DFT results

r²SCAN predicts that the (110) LaFe2Al8 surface (Pbam) (top layer a half layer of Al, then Al) has an on-site magnetic moment μ of the outermost Fe atoms of 2.23 μB.
r²SCAN predicts that the (001) SrP3 surface (C2/m) (top layer Sr, then 3 P) has a surface formation energy of 0.5 J m⁻².